Al5Ag4Ni [P3m1], -3% biaxial strain in the (0001) plane; r²SCAN; strain component in the direction normal to (0001): 2.860 %
Co5Zr4Mg [P4/mmm], on the lattice of MgTi4Co5; PBEsol; average distance from each atom to its closest neighbor: 2.540 Å; ⟨dNN⟩ (Zr site, 8-fold coordination): 2.563 Å
AgCuZnGeTe4 [I-4], -1% biaxial strain in the (001) plane; r²SCAN; DOS within ~0.2 eV of EF: 0.065 states/eV per atom; total energy per atom referenced to zero strain: 1.058 meV per atom; average in-plane stress (tensile positive): -0.584 GPa
TiHf2Te6 [C2/m]; SOGGA; DOS within ~0.2 eV of EF: 0.351 states/eV per atom
PtHfCa4O8 [P2/m], -3% biaxial strain in the (010) plane; r²SCAN; a-axis lattice constant: 5.556 Å; unit cell dimension b: 3.301 Å; lattice parameter c: 9.402 Å; ρ: 6.373 g/cc; average distance from each atom to its closest neighbor: 2.122 Å; minimum first-shell coordination distance d_min of Hf: 2.027 Å
AuFe8 [Immm], spins ferromagnetic; MS-PBEl; DOS within ~0.4 eV of EF: 0.719 states/eV per atom; spin polarization near EF: -31.91 %; largest local spin magnetic moment μ_spin: 2.609 μB
CoCuLuP2 [I-4m2]; LDA; reflectance (589 nm): 48.14 %; refractive index at 589 nm: 3.003; extinction coefficient k at 589 nm: 2.672; refractive index at 193 nm: 2.127; extinction coefficient k at 193 nm: 2.088
ordered RuSi0.75Ge0.25 [R3], +2.4% uniaxial strain along [1-100], other dimensions held; HSE06; average distance from each atom to its closest neighbor: 2.390 Å; minimum first-shell coordination distance d_min of Ge: 2.406 Å; longest Ge–X distance (X = first-shell neighbor): 3.012 Å